Computed values

Q: What does PET-MAD-S 1.6 (machine-learned potential) give for monoclinic In₃Al₂SbTe₆ [C2/m, No. 12] (remark: without LO-TO splitting)?
A: The highest optical phonon frequency at Γ is 231 cm-1.

Task: estimate the GGA-PBEsol result for trigonal rubidium lithium zinc oxide (RbLiZnO₂) [P3m1, No. 156] (remark: without LO-TO splitting).
Answer: highest optical phonon frequency at Γ 549 cm-1

Q: What does PET-OMAD-S (machine-learned potential) give for Ga3N2As [P3m1] (remark: without LO-TO splitting)?
A: The highest optical phonon frequency at Γ is 609 cm-1.

Task: estimate the PBEsol+D3(BJ) result for trigonal KGeO₆I [P312, No. 149] (remark: without LO-TO splitting).
Answer: highest optical phonon frequency at Γ 697 cm-1

Task: estimate the SevenNet-l3i5 (machine-learned potential) result for Sr3Fe2O5 [Immm] (at 2 GPa) (remark: without LO-TO splitting).
Answer: highest optical phonon frequency at Γ 467 cm-1

Task: estimate the EAM (force field) result for monoclinic Pt-Au compound PtAu₃ [C2/m, No. 12] (remark: without LO-TO splitting).
Answer: highest optical phonon frequency at Γ 134 cm-1

Task: estimate the r²SCAN result for tetragonal Mg-Sc-Ag compound MgSc₃Ag₂ [P4/mmm, No. 123] (remark: without LO-TO splitting).
Answer: highest optical phonon frequency at Γ 264 cm-1

Q: What does rev-vdW-DF2 give for monoclinic AuSbS₂ [Pm, No. 6] (remark: without LO-TO splitting)?
A: The highest optical phonon frequency at Γ is 351 cm-1.